First-principles data

A free-standing [001] nanowire (d = 1.28 nm) of Si2 W1 in I4/mmm (75 atoms/cell, cell formula W$_{25}$Si$_{50}$) was studied in RPBE on rescaled r2SCAN geometries, where its density of states at the Fermi level equals 0.483 states/(eV atom).
A free-standing 0.8 nm thick (0001) film of MoP in P-6m2 (5 atomic layers, both faces Mo-terminated, with 5.5 F atoms/nm² adsorbed in an ordered layer on the top face) was studied in PBEsol on rescaled r2SCAN geometries, where its DOS(E$_F$) normalised by the number of atoms in the conductor equals 1.02 states/(eV atom).